At the PBEsol level, La3Rh4Ge4 [#71] (r2SCAN-relaxed structure, a < b < c) shows a Fermi velocity averaged over the Fermi surface of 3.66 ×10⁵ m/s.